Ge-doped t-ZrO2 (P42/nmc) at 6.25% of cation sites, with dopants filling successive neighbouring cation planes perpendicular to the polar-phase c axis, Zr30Ge2O64 cell at its equilibrium lattice parameters | r²SCAN+rVV10 (remark: this method missed its lab check) | average low-frequency dielectric constant at constant strain: 38.3 | lowest principal static κ at fixed strain: 19.6 | intermediate principal static dielectric constant at constant strain: 46.3 | highest principal static k value at fixed strain: 49.1
monoclinic (P21/c) HfO2 with Dy on 18.8% of the cation sites and compensating vacancies on 4.69% of the O sites, stress-free, one quasi-random Hf26Dy6O61 cell | DFT (LDA) | average low-frequency dielectric constant at constant strain: 16.8 | lowest principal static κ at fixed strain: 14.9 | intermediate principal static dielectric constant at constant strain: 17.2 | highest principal static k value at fixed strain: 18.3
P21/c Hf0.5Zr0.5O2 with 3.12% of the cations replaced by Sr, charge-balanced by O vacancies at 1.56% site concentration, +3% biaxial strain relative to the polar phase's (001) plane, lowest-energy orientation for this phase, one Zr16Hf15SrO63 SQS cell | DFT (PBEsol) (remark: not checked against measurements) | average low-frequency dielectric constant at constant strain: 20.0 | static out-of-plane κ at fixed strain, long and twofold axes in the film plane: 21.9 | ε∞ (mean): 5.05 | lowest principal static κ at fixed strain: 17.1 | intermediate principal static dielectric constant at constant strain: 21.0 | highest principal static k value at fixed strain: 21.9
tetragonal (P42/nmc) phase of ZrO2 doped with Pr on 6.25% of cation sites, with 1.56% of the O sites vacant for charge compensation, fully relaxed Zr30Pr2O63 supercell, one special quasi-random structure | DFT (r2SCAN) (remark: the same calculation in r2SCAN+rVV10 missed its lab check) | average low-frequency dielectric constant at constant strain: 57.9 | lowest principal static κ at fixed strain: 20.4 | intermediate principal static dielectric constant at constant strain: 72.1 | highest principal static k value at fixed strain: 81.1
(001)-oriented SrTiO3/SrZrO3 perovskite superlattice, 1 and 1 cation planes in turn, stress-free, space group Pc, pseudocubic axes a ≤ b, single domain at 0 K and fixed strain | DFT (LDA) (remark: the same calculation in r2SCAN+rVV10 missed its lab check; the cell is polar, so this may be a frozen ferroelectric's response; its symmetry isn't settled; omits the quantum motion that keeps real SrTiO3 non-polar) | avg. static dielectric constant κ: 57.4 | out-of-plane εs: 52.5 | lower bound on the static permittivity along a: 52 | lower bound on the static permittivity along b: 52 | static permittivity εc: 52.5
anatase TiO2 with 1 Mg for Ti and 2 interstitial H in 16 formula units, lowest arrangement found, stress-free, space group P1, the ideal anatase cell's axes a ≤ b, single domain at 0 K and fixed strain | DFT (LDA) (remark: the same calculation in r2SCAN+rVV10 missed its lab check) | avg. static dielectric constant κ: 40.0 | εs along a: 46.7 | b-axis static dielectric constant: 49.1 | static permittivity εc: 24.1
tetragonal (P42/nmc) phase of Hf0.5Zr0.5O2 doped with Nd on 12.5% of cation sites, with 3.12% of the O sites vacant for charge compensation, fully relaxed Hf14Zr14Nd4O62 supercell, one special quasi-random structure | r²SCAN+rVV10 (remark: this method missed its lab check; the tetragonal cell is distorted, and is tetragonal only on average) | average low-frequency dielectric constant at constant strain: 36.1 | lowest principal static κ at fixed strain: 25.4 | intermediate principal static dielectric constant at constant strain: 37.5 | highest principal static k value at fixed strain: 45.6
perovskite SrTiO3 with 4 Sr replaced by Ba in a supercell of 8 formula units, one quasi-random cell, (001) film at -1% biaxial strain, space group P42mc, pseudocubic axes a ≤ b, single domain at 0 K and fixed strain | DFT (LDA) (remark: the same calculation in r2SCAN+rVV10 missed its lab check; for one orientation of the dopants; the cell is polar, so this may be a frozen ferroelectric's response; omits the quantum motion that keeps real SrTiO3 non-polar) | avg. static dielectric constant κ: 149 | static dielectric constant εs normal to the film plane: 55.5 | εs along a: 196 | b-axis static dielectric constant: 196 | static permittivity εc: 55.5